Relaxed structures from a DFT study of the reaction In(CH3)3(g) → In(CH3)2* + CH3* (dissociative adsorption) at two atoms of one trimer (bare As and bare As) on clean InAs(111)B-2×2

They can include metastable forms and reference structures, such as a clean host or a free molecule. Learned potentials proposed many of the starting structures, and made any amorphous part.

A slab (As48C3H27In37), relaxed in r2SCAN+rVV10 with the first 45 atoms held:
115
Lattice="14.8993 0 0 7.4496 12.9031 0 0 0 30" pbc="T T F"
H 3.526 0.086 6
H 5.761 1.204 6
H 13.061 3.011 6
H 10.976 4.388 6
H 13.211 5.505 6
H 5.611 7.312 6
H 18.425 8.689 6
H 5.761 9.806 6
H 13.061 11.613 6
As 4.966 0 6.51
As 12.416 4.301 6.51
As 4.966 8.602 6.51
H 12.416 0 7.4
H 1.242 2.151 7.4
H 8.691 2.151 7.4
H 4.966 4.301 7.4
H 8.691 6.452 7.4
H 16.141 6.452 7.4
H 12.416 8.602 7.4
H 8.691 10.753 7.4
H 16.141 10.753 7.4
In 4.966 0 9.15
In 12.416 0 9.15
In 1.242 2.151 9.15
In 8.691 2.151 9.15
In 4.966 4.301 9.15
In 12.416 4.301 9.15
In 8.691 6.452 9.15
In 16.141 6.452 9.15
In 4.966 8.602 9.15
In 12.416 8.602 9.15
In 8.691 10.753 9.15
In 16.141 10.753 9.15
As 0 0 10.028
As 7.45 0 10.028
As 3.725 2.151 10.028
As 11.175 2.151 10.028
As 7.45 4.301 10.028
As 14.899 4.301 10.028
As 3.725 6.452 10.028
As 11.175 6.452 10.028
As 7.45 8.602 10.028
As 14.899 8.602 10.028
As 11.175 10.753 10.028
As 18.624 10.753 10.028
In 7.355 4.298 12.63
In 14.81 8.609 12.629
In 22.262 12.901 12.627
In 11.236 2.101 12.657
In 3.792 2.198 12.659
In 14.885 4.305 12.705
In 3.792 6.402 12.66
In 11.244 6.504 12.657
In 7.432 8.599 12.706
In 11.243 10.703 12.66
In 18.689 10.8 12.656
In 14.874 12.9 12.707
As 9.925 4.305 13.173
As 17.377 8.601 13.183
As 9.927 12.902 13.181
As 2.492 4.3 13.607
As 9.94 8.601 13.608
As 17.386 12.9 13.598
As 13.672 2.148 13.651
As 6.222 2.151 13.676
As 6.224 6.445 13.674
As 13.676 6.459 13.664
As 13.67 10.749 13.681
As 6.221 10.754 13.658
In 9.942 4.318 15.706
In 17.388 8.596 15.719
In 9.934 12.899 15.717
In 13.554 1.962 16.321
In 2.695 4.295 16.305
In 13.565 6.648 16.342
In 10.15 8.606 16.304
In 20.998 10.933 16.333
In 17.606 12.887 16.29
In 6.09 2.32 16.361
In 6.1 6.262 16.355
In 13.552 10.582 16.37
As 8.766 2.257 16.843
As 1.298 2.038 16.872
As 12.303 4.307 16.869
As 8.761 6.34 16.901
As 16.215 6.559 16.891
As 19.738 8.6 16.899
As 16.211 10.634 16.885
As 8.746 10.857 16.87
As 12.266 12.899 16.92
As 12.41 0.002 17.607
As 4.951 4.295 17.63
As 12.404 8.601 17.626
H 15.229 12.784 18.812
As 1.712 1.238 19.148
As 9.267 3.056 19.09
As 11.413 4.298 19.143
As 9.161 11.652 19.147
As 9.245 5.544 19.168
As 16.671 7.356 19.163
As 18.824 8.61 19.17
As 16.664 9.852 19.162
As 11.323 12.894 19.184
H 6.605 0.955 19.604
C 7.347 0.171 19.772
H 14.289 12.205 20.199
H 18.488 12.316 20.344
C 10.858 0.062 21.201
H 11.62 0.843 21.213
In 8.865 0.93 21.164
H 18.415 12.376 22.115
H 7.202 2.659 22.523
C 8.171 2.223 22.767
H 8.884 3.027 22.954
H 8.069 1.645 23.687

A slab (As48C3H27In37), relaxed in r2SCAN+rVV10 with the first 45 atoms held:
115
Lattice="14.8993 0 0 7.4496 12.9031 0 0 0 30" pbc="T T F"
H 3.526 0.086 6
H 5.761 1.204 6
H 13.061 3.011 6
H 10.976 4.388 6
H 13.211 5.505 6
H 5.611 7.312 6
H 18.425 8.689 6
H 5.761 9.806 6
H 13.061 11.613 6
As 4.966 0 6.51
As 12.416 4.301 6.51
As 4.966 8.602 6.51
H 12.416 0 7.4
H 1.242 2.151 7.4
H 8.691 2.151 7.4
H 4.966 4.301 7.4
H 8.691 6.452 7.4
H 16.141 6.452 7.4
H 12.416 8.602 7.4
H 8.691 10.753 7.4
H 16.141 10.753 7.4
In 4.966 0 9.15
In 12.416 0 9.15
In 1.242 2.151 9.15
In 8.691 2.151 9.15
In 4.966 4.301 9.15
In 12.416 4.301 9.15
In 8.691 6.452 9.15
In 16.141 6.452 9.15
In 4.966 8.602 9.15
In 12.416 8.602 9.15
In 8.691 10.753 9.15
In 16.141 10.753 9.15
As 0 0 10.028
As 7.45 0 10.028
As 3.725 2.151 10.028
As 11.175 2.151 10.028
As 7.45 4.301 10.028
As 14.899 4.301 10.028
As 3.725 6.452 10.028
As 11.175 6.452 10.028
As 7.45 8.602 10.028
As 14.899 8.602 10.028
As 11.175 10.753 10.028
As 18.624 10.753 10.028
In 14.813 0.003 12.626
In 7.357 4.301 12.627
In 14.81 8.601 12.629
In 11.244 2.106 12.657
In 3.785 2.204 12.659
In 14.885 4.305 12.708
In 3.79 6.4 12.66
In 11.246 6.505 12.661
In 7.433 8.6 12.706
In 11.24 10.703 12.66
In 18.692 10.8 12.656
In 14.874 12.901 12.704
As 2.478 0 13.185
As 9.926 4.305 13.173
As 17.377 8.601 13.181
As 9.938 0.002 13.586
As 2.49 4.303 13.618
As 9.94 8.601 13.611
As 13.675 2.148 13.665
As 6.219 2.154 13.662
As 6.223 6.446 13.668
As 13.676 6.456 13.678
As 13.671 10.745 13.67
As 6.227 10.758 13.656
In 9.919 4.304 15.706
In 17.385 8.6 15.716
In 9.934 12.901 15.72
In 13.558 1.947 16.342
In 6.085 2.331 16.338
In 2.685 4.309 16.322
In 6.096 6.266 16.347
In 10.15 8.606 16.307
In 21.007 10.94 16.33
In 17.595 12.898 16.271
In 13.573 6.642 16.364
In 13.556 10.566 16.351
As 1.31 2.038 16.889
As 8.744 2.251 16.856
As 12.288 4.292 16.856
As 8.756 6.34 16.898
As 16.223 6.578 16.915
As 19.749 8.612 16.872
As 16.213 10.65 16.872
As 8.758 10.864 16.891
As 12.285 12.897 16.898
As 4.951 4.298 17.624
As 12.403 8.601 17.63
As 19.839 12.893 17.606
H 14.854 4.004 18.885
As 9.191 3.015 19.131
As 11.336 4.257 19.097
As 18.859 8.654 19.147
As 16.704 9.894 19.147
As 3.919 -0.001 19.168
As 1.764 1.252 19.165
As 9.197 5.52 19.164
As 16.708 7.396 19.179
As 9.208 11.661 19.164
H 14.499 5.549 19.688
C 14.798 4.511 19.851
H 13.634 0.935 20.333
H 15.793 4.506 20.303
H 12.053 1.124 21.105
C 13.108 1.395 21.17
In 13.346 3.556 21.189
H 13.506 0.984 22.101
H 12.27 5.764 22.437
C 12.519 4.764 22.794
H 11.623 4.303 23.211
H 13.254 4.864 23.596

A slab (As48C3H27In37), relaxed in r2SCAN+rVV10 with the first 45 atoms held:
115
Lattice="14.8993 0 0 7.4496 12.9031 0 0 0 30" pbc="T T F"
H 3.526 0.086 6
H 5.761 1.204 6
H 13.061 3.011 6
H 10.976 4.388 6
H 13.211 5.505 6
H 5.611 7.312 6
H 18.425 8.689 6
H 5.761 9.806 6
H 13.061 11.613 6
As 4.966 0 6.51
As 12.416 4.301 6.51
As 4.966 8.602 6.51
H 12.416 0 7.4
H 1.242 2.151 7.4
H 8.691 2.151 7.4
H 4.966 4.301 7.4
H 8.691 6.452 7.4
H 16.141 6.452 7.4
H 12.416 8.602 7.4
H 8.691 10.753 7.4
H 16.141 10.753 7.4
In 4.966 0 9.15
In 12.416 0 9.15
In 1.242 2.151 9.15
In 8.691 2.151 9.15
In 4.966 4.301 9.15
In 12.416 4.301 9.15
In 8.691 6.452 9.15
In 16.141 6.452 9.15
In 4.966 8.602 9.15
In 12.416 8.602 9.15
In 8.691 10.753 9.15
In 16.141 10.753 9.15
As 0 0 10.028
As 7.45 0 10.028
As 3.725 2.151 10.028
As 11.175 2.151 10.028
As 7.45 4.301 10.028
As 14.899 4.301 10.028
As 3.725 6.452 10.028
As 11.175 6.452 10.028
As 7.45 8.602 10.028
As 14.899 8.602 10.028
As 11.175 10.753 10.028
As 18.624 10.753 10.028
In 14.811 0.003 12.629
In 7.36 4.301 12.627
In 14.811 8.602 12.627
In 11.241 2.1 12.66
In 3.792 2.2 12.657
In 14.882 4.3 12.706
In 3.787 6.404 12.657
In 11.241 6.502 12.658
In 7.431 8.601 12.703
In 11.241 10.708 12.657
In 18.689 10.804 12.659
In 14.88 12.901 12.706
As 2.477 0.002 13.186
As 9.928 4.301 13.181
As 17.376 8.604 13.186
As 9.937 0.001 13.611
As 2.491 4.299 13.603
As 9.94 8.605 13.598
As 13.672 2.148 13.673
As 6.225 2.154 13.664
As 6.219 6.448 13.661
As 13.673 6.454 13.664
As 13.673 10.746 13.666
As 6.225 10.754 13.66
In 2.483 0.007 15.722
In 9.934 4.299 15.716
In 17.377 8.607 15.722
In 6.105 2.335 16.341
In 2.695 4.296 16.297
In 6.084 6.272 16.336
In 13.553 6.634 16.34
In 10.15 8.618 16.289
In 13.556 10.565 16.344
In 21.009 10.927 16.335
In 17.601 12.888 16.307
In 13.561 1.955 16.353
As 8.746 6.359 16.847
As 1.314 2.042 16.906
As 8.762 2.261 16.895
As 12.284 4.299 16.902
As 16.208 6.552 16.872
As 19.727 8.603 16.902
As 16.203 10.637 16.908
As 8.762 10.87 16.893
As 12.296 12.898 16.88
As 4.952 4.299 17.616
As 12.4 8.598 17.616
As 19.86 12.886 17.612
As 9.181 5.611 19.128
As 16.66 7.321 19.15
As 1.803 1.252 19.176
As 9.152 3.122 19.156
As 11.347 4.392 19.162
As 18.807 8.587 19.172
As 16.641 9.817 19.178
As 9.235 11.662 19.165
As 11.402 12.893 19.154
H 9.927 0.049 19.619
H 13.602 2.171 19.621
C 10.22 0.015 20.671
C 13.485 1.901 20.673
H 13.948 0.922 20.816
H 18.288 12.029 20.813
In 11.369 1.794 21.201
H 14.005 2.641 21.283
H 16.769 12.835 21.281
H 9.483 3.322 22.531
H 11.044 4.169 22.588
C 10.558 3.195 22.659
H 10.734 2.801 23.663

A slab (As48C3H27In37), relaxed in r2SCAN+rVV10 with the first 45 atoms held:
115
Lattice="14.8993 0 0 7.4496 12.9031 0 0 0 30" pbc="T T F"
H 3.526 0.086 6
H 5.761 1.204 6
H 13.061 3.011 6
H 10.976 4.388 6
H 13.211 5.505 6
H 5.611 7.312 6
H 18.425 8.689 6
H 5.761 9.806 6
H 13.061 11.613 6
As 4.966 0 6.51
As 12.416 4.301 6.51
As 4.966 8.602 6.51
H 12.416 0 7.4
H 1.242 2.151 7.4
H 8.691 2.151 7.4
H 4.966 4.301 7.4
H 8.691 6.452 7.4
H 16.141 6.452 7.4
H 12.416 8.602 7.4
H 8.691 10.753 7.4
H 16.141 10.753 7.4
In 4.966 0 9.15
In 12.416 0 9.15
In 1.242 2.151 9.15
In 8.691 2.151 9.15
In 4.966 4.301 9.15
In 12.416 4.301 9.15
In 8.691 6.452 9.15
In 16.141 6.452 9.15
In 4.966 8.602 9.15
In 12.416 8.602 9.15
In 8.691 10.753 9.15
In 16.141 10.753 9.15
As 0 0 10.028
As 7.45 0 10.028
As 3.725 2.151 10.028
As 11.175 2.151 10.028
As 7.45 4.301 10.028
As 14.899 4.301 10.028
As 3.725 6.452 10.028
As 11.175 6.452 10.028
As 7.45 8.602 10.028
As 14.899 8.602 10.028
As 11.175 10.753 10.028
As 18.624 10.753 10.028
In 3.771 2.195 12.645
In 7.38 4.308 12.631
In 14.825 8.609 12.623
In 22.259 12.892 12.624
In 7.437 0.003 12.703
In 11.222 2.105 12.663
In 14.881 4.303 12.695
In 3.812 6.409 12.662
In 11.215 6.475 12.666
In 7.429 8.598 12.708
In 11.245 10.692 12.658
In 18.68 10.823 12.666
As 17.389 8.607 13.187
As 9.925 12.89 13.172
As 9.923 4.284 13.291
As 13.673 2.145 13.634
As 6.203 2.156 13.61
As 2.488 4.307 13.579
As 13.67 6.463 13.625
As 9.937 8.594 13.61
As 9.93 0.014 13.652
As 6.241 6.445 13.697
As 6.217 10.752 13.666
As 13.681 10.751 13.658
In 17.414 8.61 15.722
In 9.936 12.881 15.705
In 9.905 4.249 15.849
In 13.602 1.958 16.298
In 6.094 2.315 16.264
In 2.724 4.303 16.259
In 13.598 6.674 16.282
In 10.157 8.6 16.303
In 13.575 10.592 16.332
In 21.009 10.934 16.342
In 10.133 0.022 16.373
In 6.137 6.251 16.39
As 12.385 4.321 16.83
As 1.339 2.039 16.861
As 16.233 6.557 16.86
As 19.757 8.595 16.919
As 16.225 10.635 16.909
As 8.761 10.854 16.89
As 12.283 12.9 16.877
As 8.654 2.23 17.012
As 8.804 6.35 16.995
As 12.445 0.024 17.601
As 4.957 4.262 17.597
As 12.432 8.614 17.58
As 3.933 0.005 19.149
As 1.777 1.254 19.136
As 11.581 4.319 19.115
As 16.67 7.314 19.141
As 8.18 3.275 19.201
As 9.338 5.443 19.224
As 18.817 8.582 19.181
As 16.649 9.807 19.177
As 9.221 11.662 19.154
H 12.736 6.563 19.579
H 17.565 12.711 19.707
H 13.818 5.183 19.919
C 12.803 5.568 20.018
C 10.489 0.213 20.647
In 10.199 2.353 20.724
H 18.988 12.845 20.756
H 12.523 5.603 21.071
H 17.369 12.684 21.472
H 10.249 4.609 22.335
C 10.547 3.573 22.495
H 11.603 3.541 22.766
H 9.967 3.166 23.324

A slab (As48C3H27In37), relaxed in r2SCAN+rVV10 with the first 45 atoms held:
115
Lattice="14.8993 0 0 7.4496 12.9031 0 0 0 30" pbc="T T F"
H 3.526 0.086 6
H 5.761 1.204 6
H 13.061 3.011 6
H 10.976 4.388 6
H 13.211 5.505 6
H 5.611 7.312 6
H 18.425 8.689 6
H 5.761 9.806 6
H 13.061 11.613 6
As 4.966 0 6.51
As 12.416 4.301 6.51
As 4.966 8.602 6.51
H 12.416 0 7.4
H 1.242 2.151 7.4
H 8.691 2.151 7.4
H 4.966 4.301 7.4
H 8.691 6.452 7.4
H 16.141 6.452 7.4
H 12.416 8.602 7.4
H 8.691 10.753 7.4
H 16.141 10.753 7.4
In 4.966 0 9.15
In 12.416 0 9.15
In 1.242 2.151 9.15
In 8.691 2.151 9.15
In 4.966 4.301 9.15
In 12.416 4.301 9.15
In 8.691 6.452 9.15
In 16.141 6.452 9.15
In 4.966 8.602 9.15
In 12.416 8.602 9.15
In 8.691 10.753 9.15
In 16.141 10.753 9.15
As 0 0 10.028
As 7.45 0 10.028
As 3.725 2.151 10.028
As 11.175 2.151 10.028
As 7.45 4.301 10.028
As 14.899 4.301 10.028
As 3.725 6.452 10.028
As 11.175 6.452 10.028
As 7.45 8.602 10.028
As 14.899 8.602 10.028
As 11.175 10.753 10.028
As 18.624 10.753 10.028
In 14.796 0.019 12.636
In 7.397 4.309 12.635
In 14.822 8.616 12.616
In 11.245 2.118 12.663
In 3.778 2.189 12.652
In 14.873 4.295 12.703
In 3.798 6.39 12.659
In 11.226 6.488 12.661
In 7.435 8.601 12.708
In 11.223 10.687 12.663
In 18.7 10.795 12.654
In 14.877 12.902 12.695
As 17.388 8.596 13.171
As 9.914 12.894 13.186
As 9.944 4.295 13.29
As 6.217 2.159 13.625
As 2.482 4.293 13.595
As 13.68 6.472 13.61
As 9.931 8.584 13.636
As 13.667 10.752 13.642
As 17.39 12.9 13.568
As 13.662 2.161 13.714
As 6.23 6.443 13.672
As 6.229 10.759 13.665
In 17.4 8.588 15.703
In 9.91 12.88 15.722
In 9.996 4.302 15.848
In 17.577 12.855 16.247
In 6.048 2.312 16.281
In 2.663 4.291 16.286
In 6.096 6.253 16.348
In 13.575 6.631 16.264
In 10.14 8.563 16.347
In 13.54 10.541 16.306
In 21 10.927 16.342
In 13.536 1.986 16.419
As 8.694 2.185 16.815
As 1.303 2.021 16.911
As 16.213 6.561 16.867
As 19.742 8.592 16.897
As 16.194 10.614 16.86
As 8.752 10.841 16.911
As 12.279 12.876 16.863
As 12.365 4.377 17.026
As 8.725 6.304 16.995
As 4.925 4.276 17.581
As 12.432 8.575 17.599
As 19.805 12.875 17.597
As 9.108 2.877 19.1
As 16.655 7.346 19.141
As 16.653 9.84 19.135
As 11.409 12.877 19.142
As 1.816 1.239 19.175
As 11.696 5.319 19.21
As 9.242 5.389 19.224
As 18.813 8.597 19.158
As 9.237 11.648 19.175
H 6.581 2.95 19.559
H 13.793 2.032 19.679
H 7.277 1.346 19.929
C 7.422 2.425 20.009
H 12.976 0.761 20.604
C 13.237 1.818 20.59
In 11.497 3.095 20.713
H 7.523 2.706 21.056
H 13.869 2.043 21.452
H 9.499 4.119 22.335
C 10.275 3.371 22.494
H 9.811 2.426 22.781
H 10.917 3.702 23.312

A slab (As48C3H27In37), relaxed in r2SCAN+rVV10 with the first 45 atoms held:
115
Lattice="14.8993 0 0 7.4496 12.9031 0 0 0 30" pbc="T T F"
H 3.526 0.086 6
H 5.761 1.204 6
H 13.061 3.011 6
H 10.976 4.388 6
H 13.211 5.505 6
H 5.611 7.312 6
H 18.425 8.689 6
H 5.761 9.806 6
H 13.061 11.613 6
As 4.966 0 6.51
As 12.416 4.301 6.51
As 4.966 8.602 6.51
H 12.416 0 7.4
H 1.242 2.151 7.4
H 8.691 2.151 7.4
H 4.966 4.301 7.4
H 8.691 6.452 7.4
H 16.141 6.452 7.4
H 12.416 8.602 7.4
H 8.691 10.753 7.4
H 16.141 10.753 7.4
In 4.966 0 9.15
In 12.416 0 9.15
In 1.242 2.151 9.15
In 8.691 2.151 9.15
In 4.966 4.301 9.15
In 12.416 4.301 9.15
In 8.691 6.452 9.15
In 16.141 6.452 9.15
In 4.966 8.602 9.15
In 12.416 8.602 9.15
In 8.691 10.753 9.15
In 16.141 10.753 9.15
As 0 0 10.028
As 7.45 0 10.028
As 3.725 2.151 10.028
As 11.175 2.151 10.028
As 7.45 4.301 10.028
As 14.899 4.301 10.028
As 3.725 6.452 10.028
As 11.175 6.452 10.028
As 7.45 8.602 10.028
As 14.899 8.602 10.028
As 11.175 10.753 10.028
As 18.624 10.753 10.028
In 3.771 2.196 12.645
In 7.381 4.307 12.631
In 14.824 8.607 12.623
In 22.26 12.892 12.624
In 7.438 0.002 12.703
In 11.222 2.104 12.663
In 14.881 4.304 12.695
In 3.812 6.409 12.662
In 11.216 6.474 12.667
In 7.43 8.597 12.707
In 11.246 10.692 12.658
In 18.678 10.823 12.666
As 17.389 8.607 13.186
As 9.926 12.89 13.172
As 9.923 4.283 13.292
As 13.673 2.145 13.632
As 6.204 2.156 13.609
As 2.487 4.308 13.578
As 13.669 6.462 13.629
As 9.938 8.594 13.609
As 9.93 0.015 13.655
As 6.241 6.444 13.696
As 13.681 10.75 13.659
As 6.218 10.751 13.661
In 17.413 8.61 15.721
In 9.937 12.882 15.704
In 9.905 4.248 15.849
In 13.605 1.964 16.296
In 6.093 2.314 16.262
In 2.724 4.305 16.259
In 13.597 6.671 16.287
In 10.159 8.6 16.302
In 13.576 10.591 16.333
In 21.012 10.927 16.336
In 10.131 0.023 16.379
In 6.14 6.25 16.389
As 12.383 4.319 16.838
As 1.341 2.04 16.861
As 16.233 6.559 16.863
As 19.757 8.593 16.916
As 16.226 10.635 16.909
As 8.763 10.854 16.89
As 12.284 12.899 16.876
As 8.652 2.231 17.017
As 8.806 6.351 16.992
As 12.452 0.021 17.588
As 4.957 4.262 17.596
As 12.432 8.613 17.583
As 3.933 0.005 19.148
As 1.778 1.254 19.136
As 11.571 4.303 19.122
As 16.672 7.319 19.143
As 8.162 3.291 19.197
As 9.336 5.447 19.223
As 18.822 8.584 19.179
As 16.655 9.813 19.176
As 9.221 11.663 19.154
H 12.731 6.546 19.579
H 13.805 5.165 19.935
H 18.285 12.756 19.85
C 12.79 5.554 20.025
C 10.334 0.21 20.748
In 10.14 2.363 20.765
H 16.773 12.702 20.778
H 12.505 5.598 21.076
H 18.335 12.774 21.624
H 10.199 4.64 22.353
C 10.536 3.615 22.503
H 11.606 3.617 22.716
H 10.016 3.195 23.365
